Calculated properties

When Ga3Ba3Ge2SbO14 (P321) is calculated with SevenNet-l3i5+D3(BJ) (machine-learned potential), the V/N is 14.9 Å³ per atom.

We ran MACE-MPA-0 (machine-learned potential) on ReSSe (F-43m) and found that its Hill shear modulus is 45.03 GPa, its Hill Young's modulus EH is 117.1 GPa, its elastic modulus C11 is 145.7 GPa, its elastic modulus C12 is 73.28 GPa, its elastic modulus C44 is 52.10 GPa and its highest phonon frequency at q = 0 for the cell used in the calculation is 459.1 cm⁻¹.

We ran DFT (r2SCAN) on Ba3Lu2O7 (I4/mmm) (+2% biaxial strain in the (110) plane) and found that its out-of-plane strain ε⊥ for the (110) orientation is -1.498 %.

When calcium scandate (P21/m) is calculated with DFT (r2SCAN), the formation energy per atom is -3.63 eV per atom.

When copper(I) dicyanamide (Cmcm) (ε_biax = +2% in the (010) plane) is calculated with rVV10 (remark: doubtful: it relaxed to a cell whose proportions differ from the given one's by over 8%), the V/N is 13.6 Å³ per atom.

When Cd2MgSeSTe (Cm) is calculated with PBE0 (remark: doubtful: it includes the strain energy of another functional's geometry), the excess enthalpy over a mechanical mixture of Imm2 MgCd2S2Te and Imm2 MgCd2Se2Te is 1.264 meV/atom.

We ran rev-vdW-DF2 on ordered TiTa0.5Nb0.5Ge2As2 (I4mm) and found that its formation energy per atom is -0.46 eV per atom.

We ran hybrid DFT (HSE06) on YSc2In2N5 (I4/mmm) and found that its formation energy per atom is -1.04 eV per atom.

When GaAuZr (F-43m) is calculated with SevenNet-l3i5 (machine-learned potential), the V/N is 21.2 Å³ per atom.

When Y2LaNi (P4mm) is calculated with DFT (r2SCAN), the density of states N(E) averaged over approximately EF ± 0.2 eV is 1.407 states/eV per atom, the average electron speed at the Fermi level is 2.606 10⁵ m/s, the isotropically averaged Drude plasma energy is 3.378 eV, the in-plane Drude plasma frequency is 3.606 eV, the intraband plasma frequency ωp (E ∥ c) is 2.866 eV and the direction-averaged ρλ is 14.05 10⁻¹⁶ Ω m².

We ran r2SCAN+D3(BJ) on Li2RbH3 (I4/mmm) and found that its V/N is 12.8 Å³ per atom.

We ran DFT-PBEsol on Rh2CuAl (P4/mmm) (on the lattice of Ni2CuAl) and found that its ρ0λ within the basal plane is 5.602 10⁻¹⁶ Ω m² and its c-axis resistivity–mean free path product is 6.312 10⁻¹⁶ Ω m².